1. non-crystalline WSi$_{2}$, ISPIN = 1, neighbour if d$_{ij}$ < r$_{i}$ + r$_{j}$ + 0.45 Å (covalent radii): r²SCAN (remark: a learned potential made the glass) mean number of silicon atoms coordinating each Si atom 2.56, mean Si-W coordination number (W around central Si) 4.14, mean W-Si coordination number (Si around central W) 8.28, mean number of tungsten atoms coordinating each W atom 4.24